Computed values

Calculations on the (102) surface of Be2PoTe [I-42d] with DFT (r2SCAN) yield a surface energy σ of 0.39 J m-2.

With DFT (r2SCAN), we obtain for the (110) surface of CuAlSi2As4 [I-4, tetragonal] (remark: may be polar) a surface energy σ of 0.83 J m-2.

Calculations on the (021) surface of MgPd3O6 [Cmmm, orthorhombic] with r²SCAN+rVV10 yield a surface energy σ of 1.54 J m-2.

With DFT (r2SCAN), we obtain for the (12-38) surface of TiWRe2 [R-3m, rhombohedral] a surface energy σ of 3.63 J m-2.

Calculations on the (101) surface of HgGa2SiP4 [I-42m, tetragonal] with DFT (r2SCAN) yield a surface energy σ of 0.91 J m-2.

With DFT (r2SCAN), we obtain for the (010) surface of Pb4La4Ti7O24 [Cmce, orthorhombic] a surface energy σ of 0.75 J m-2.

Calculations on the (01-12) surface of NaLaCd2Te2S2 [R-3m, rhombohedral] with r²SCAN+rVV10 yield a surface energy σ of 0.46 J m-2.

With DFT (r2SCAN), we obtain for the (131) surface of TiAl5 [Cmmm, orthorhombic] a surface energy σ of 0.95 J m-2.

Calculations on the (011) surface of CaLa3Rh4O14 [Pmna, orthorhombic] with DFT (r2SCAN) yield a surface energy σ of 1.06 J m-2.

With DFT (r2SCAN), we obtain for the (112) surface of Bi2ZrTiO7 [P4_1, tetragonal] a surface energy σ of 0.82 J m-2.

With DFT (r2SCAN), we obtain for the (103) surface of ScHfZrN3 [Imm2] a surface energy σ of 1.61 J m-2.

With DFT (r2SCAN), we obtain for the (103) surface of YTaIr2Sb2 [I-42d, tetragonal] a surface energy σ of 1.74 J m-2.

Calculations on the (001) surface of NbSbF10 [P-1, triclinic] with r²SCAN+rVV10 yield a surface energy σ of 0.12 J m-2.

With DFT (r2SCAN), we obtain for the (010) surface of Sr2Bi2ZnTi3O12 [Cm] a surface energy σ of 1.25 J m-2.

With DFT (r2SCAN), we obtain for the (0001) surface of LaGa2 [P6/mmm, hexagonal] a surface energy σ of 1.40 J m-2.

With DFT (r2SCAN), we obtain for the (221) surface of LaMnB4 [Cmmm] a surface energy σ of 1.77 J m-2.

Calculations on the (100) surface of La2MgO4 [Pbam] with DFT (r2SCAN) (remark: may be polar) yield a surface energy σ of 1.64 J m-2.

With r²SCAN+rVV10, we obtain for the (01-14) surface of Cd2GaAsS2 [P3m1] a surface energy σ of 0.67 J m-2.

Calculations on the (100) surface of CdSiSb2 [I-42d] with DFT (r2SCAN) yield a surface energy σ of 0.55 J m-2.

Calculations on the (102) surface of FeAlN2 [P-4m2, tetragonal] with DFT (r2SCAN) (remark: may be polar) yield a surface energy σ of 2.30 J m-2.

With DFT (r2SCAN), we obtain for the (312) surface of Nb6InSb [Pm-3, cubic] a surface energy σ of 2.09 J m-2.

With r²SCAN+rVV10, we obtain for the (101) surface of NaAlAs4 [Pnma, orthorhombic] a surface energy σ of 0.75 J m-2.

Calculations on the (311) surface of SrAcGaTiO6 [F-43m, cubic] with DFT (r2SCAN) yield a surface energy σ of 1.60 J m-2.

With r²SCAN+U, we obtain for the (010) surface of WMoO6 [P21/c] (remark: perhaps lowered by a distortion) a surface energy σ of 0.55 J m-2.

Calculations on the (101) surface of Ti3TaO8 [P-4m2, tetragonal] with DFT (r2SCAN) yield a surface energy σ of 0.89 J m-2.

Calculations on the (101) surface of Sr3Mg2CdZn3Sb6 [Cm, monoclinic] with DFT (r2SCAN) yield a surface energy σ of 0.37 J m-2.

With DFT (r2SCAN), we obtain for the (210) surface of VMn7Co4Zn2Ga2 [P-42m] a surface energy σ of 2.06 J m-2.

With DFT (r2SCAN), we obtain for the (101) surface of Ba2GeO4 [P21/c] a surface energy σ of 0.76 J m-2.

Calculations on the (100) surface of HgZnGeS4 [I-4, tetragonal] with DFT (r2SCAN) yield a surface energy σ of 0.53 J m-2.

With r²SCAN+rVV10, we obtain for the (10-1) surface of Cs3BiTe3 [C2/c, monoclinic] a surface energy σ of 0.23 J m-2.

With r²SCAN+rVV10, we obtain for the (11-20) surface of Se9S [P3121] a surface energy σ of 0.21 J m-2.

Calculations on the (132) surface of K2Mn4FeAlO12 [C2/m, monoclinic] with r²SCAN+U yield a surface energy σ of 0.91 J m-2.